We ran HSE on filled Re3B-type V3PN (remark: not checked against measurements; this method has a lower state, which isn't used) and found that its ρ₀λ product along a (constant mean free path approximation) is 10.8 ×10⁻¹⁶ Ω m², its product of bulk resistivity and electron mean free path for current along b, with constant mean free path is 20.1 ×10⁻¹⁶ Ω m², its product of bulk resistivity and electron mean free path for current along c, with constant mean free path is 14.4 ×10⁻¹⁶ Ω m² and its directionally averaged resistivity–mean free path product, constant-λ approximation is 14.1 ×10⁻¹⁶ Ω m².

When cubic Laves phase ZrMo2 is calculated with r2SCAN+SOC (remark: not checked against measurements), the ρ₀λ product (constant mean free path approximation) is 12.0 ×10⁻¹⁶ Ω m².

We ran GGA-PBEsol on NaTl (P63/mmc) (cell and coordinates from the r²SCAN meta-GGA) and found that its ρ₀λ product along a (constant mean free path approximation) is 27.5 ×10⁻¹⁶ Ω m², its product of bulk resistivity and electron mean free path for current along c, with constant mean free path is 200 ×10⁻¹⁶ Ω m² and its ρλ product (constant mean free path, from the direction-averaged conductivity) is 38.5 ×10⁻¹⁶ Ω m².

When LiCa2Si3 (Pnnm) (r²SCAN meta-GGA geometry, axes labelled b, a, c from longest to shortest) is calculated with r²SCAN, the ρ₀λ product along a (constant mean free path approximation) is 68.7 ×10⁻¹⁶ Ω m², the product of bulk resistivity and electron mean free path for current along b, with constant mean free path is 699 ×10⁻¹⁶ Ω m², the product of bulk resistivity and electron mean free path for current along c, with constant mean free path is 18.6 ×10⁻¹⁶ Ω m² and the ρλ product (constant mean free path, from the direction-averaged conductivity) is 42.9 ×10⁻¹⁶ Ω m².

When Sc3PbC (Pm-3m) (cell and coordinates from the r²SCAN meta-GGA) is calculated with HSE, the ρ₀λ product (constant mean free path approximation) is 20.0 ×10⁻¹⁶ Ω m².

When ε-HfH2 (I4/mmm) (r2SCAN structure) is calculated with LAK, the ρ₀λ product along a (constant mean free path approximation) is 18.6 ×10⁻¹⁶ Ω m², the product of bulk resistivity and electron mean free path for current along c, with constant mean free path is 18.1 ×10⁻¹⁶ Ω m² and the ρλ product (constant mean free path, from the direction-averaged conductivity) is 18.4 ×10⁻¹⁶ Ω m².

When Ta2Be17 (R-3m) (cell and coordinates from the r²SCAN meta-GGA) is calculated with r²SCAN, the ρ₀λ product along a (constant mean free path approximation) is 16.2 ×10⁻¹⁶ Ω m², the product of bulk resistivity and electron mean free path for current along c, with constant mean free path is 14.3 ×10⁻¹⁶ Ω m² and the ρλ product (constant mean free path, from the direction-averaged conductivity) is 15.5 ×10⁻¹⁶ Ω m².

We ran LAK on Mg2Ni3P (R-3m) (remark: not checked against measurements) and found that its ρ₀λ product along a (constant mean free path approximation) is 17.8 ×10⁻¹⁶ Ω m², its product of bulk resistivity and electron mean free path for current along c, with constant mean free path is 6.00 ×10⁻¹⁶ Ω m² and its directionally averaged resistivity–mean free path product, constant-λ approximation is 10.7 ×10⁻¹⁶ Ω m².

We ran GGA-PBEsol on C15b ZrCu5 (cell and coordinates from the r²SCAN meta-GGA) and found that its ρ₀λ product (constant mean free path approximation) is 11.1 ×10⁻¹⁶ Ω m².

We ran r²SCAN on YNi4Si (Cmmm) (r²SCAN meta-GGA geometry, axes labelled b, a, c from longest to shortest) and found that its ρ₀λ product along a (constant mean free path approximation) is 14.9 ×10⁻¹⁶ Ω m², its product of bulk resistivity and electron mean free path for current along b, with constant mean free path is 9.55 ×10⁻¹⁶ Ω m², its product of bulk resistivity and electron mean free path for current along c, with constant mean free path is 10.4 ×10⁻¹⁶ Ω m² and its ρλ product (constant mean free path, from the direction-averaged conductivity) is 11.2 ×10⁻¹⁶ Ω m².

When Sc2RuIn (P4/mmm) (cell and coordinates from the r²SCAN meta-GGA) is calculated with LAK, the ρ₀λ product along a (constant mean free path approximation) is 24.1 ×10⁻¹⁶ Ω m², the product of bulk resistivity and electron mean free path for current along c, with constant mean free path is 12.9 ×10⁻¹⁶ Ω m² and the ρλ product (constant mean free path, from the direction-averaged conductivity) is 18.7 ×10⁻¹⁶ Ω m².

We ran TASK on hexagonal close-packed Re (remark: not checked against measurements; the lattice has imaginary phonons at 295 K in one or more functionals) and found that its ρ₀λ product along a (constant mean free path approximation) is 7.23 ×10⁻¹⁶ Ω m², its product of bulk resistivity and electron mean free path for current along c, with constant mean free path is 4.53 ×10⁻¹⁶ Ω m² and its directionally averaged resistivity–mean free path product, constant-λ approximation is 6.03 ×10⁻¹⁶ Ω m².

When Sc2Ir (Fd-3m) (cell and coordinates from the r²SCAN meta-GGA) is calculated with HSE, the ρ₀λ product (constant mean free path approximation) is 31.6 ×10⁻¹⁶ Ω m².

When HfNiAl (P-62m) (cell and coordinates from the r²SCAN meta-GGA) is calculated with LAK, the ρ₀λ product along a (constant mean free path approximation) is 103 ×10⁻¹⁶ Ω m², the product of bulk resistivity and electron mean free path for current along c, with constant mean free path is 8.75 ×10⁻¹⁶ Ω m² and the ρλ product (constant mean free path, from the direction-averaged conductivity) is 22.4 ×10⁻¹⁶ Ω m².

When WAlB MAB phase is calculated with TASK (remark: not checked against measurements), the ρ₀λ product along a (constant mean free path approximation) is 14.3 ×10⁻¹⁶ Ω m², the product of bulk resistivity and electron mean free path for current along b, with constant mean free path is 57.4 ×10⁻¹⁶ Ω m², the product of bulk resistivity and electron mean free path for current along c, with constant mean free path is 25.5 ×10⁻¹⁶ Ω m² and the directionally averaged resistivity–mean free path product, constant-λ approximation is 23.7 ×10⁻¹⁶ Ω m².

We ran r2SCAN+SOC on Y2Ni2In (P4/mbm) (r2SCAN structure) and found that its ρ₀λ product along a (constant mean free path approximation) is 18.1 ×10⁻¹⁶ Ω m², its product of bulk resistivity and electron mean free path for current along c, with constant mean free path is 12.6 ×10⁻¹⁶ Ω m² and its ρλ product (constant mean free path, from the direction-averaged conductivity) is 15.8 ×10⁻¹⁶ Ω m².